| formula | case | method | remark | charge-state transition level (0/-1) referenced to the VBM [eV] | charge-state transition level (0/-1) under the CBM [eV] |
|---|---|---|---|---|---|
| AlN | B_Al-V_N associate, net spin 1 μB at charge 0 and 0 μB at charge -1 | r2SCAN | this method missed its lab check | 4.19 | 0.72 |